DFT results

formula & theory & result \\
\hline
type-B CoSi$_{2}$/Si interface with 1/3 ML P in plane 0 and a doping concentration of 1.95 × 10²⁰ cm⁻³ & our DFT code (PBE) & electron barrier 0.422 eV; work of separation 2.44 J/m²; Fermi level's depth in the slab's own bands 0.00 eV; log10 of the p-type contact resistivity -8.83 Ω cm² \\
NiSi$_{2}$–Si junction (type B, boron fraction 1/3 in atomic layer 0, doping density N = 2.5 × 10²⁰ cm⁻³) & our DFT code (PBE) & electron barrier 0.598 eV; work of separation 2.41 J/m²; Fermi level's depth in the slab's own bands 0.024 eV; log10 of the p-type contact resistivity -9.12 Ω cm² \\
lanthanum-first Y$_{3}$Si$_{5}$ on silicon doped at 3 × 10²⁰ per cm³ & VASP (PBE) & electron barrier 0.239 eV; Fermi level's depth in the slab's own bands 0.00 eV; log10 of the p-type contact resistivity -8.78 Ω cm² \\